Calculated properties

According to B3LYP-D4/C-PCM, the second transition state in the aqueous cleavage of the Si-O bond of Si(OH)2-O in the ring Si(OH)2O(SiH2O)4 (a cluster model of SiO2) by H2PO4⁻ (3 further explicit waters, etchant at 1 mol/L, associative path; at this point: Si-O breaks and H transfer) has a Si-O bond distance (bond to the leaving group) of 1.953 angstrom and a modulus of the imaginary frequency ω_i of 707 cm⁻¹. According to B3LYP-D4/C-PCM, the second intermediate in the aqueous cleavage of the Si-O bond of Si(OH)3-OB(OH)3⁻ (a cluster model of borosilicate glass) by water (helped by NH3) (3 further explicit waters, etchant at 1 mol/L, associative path; at this point: adduct) has a Si-O bond distance (bond to the leaving group) of 1.943 angstrom.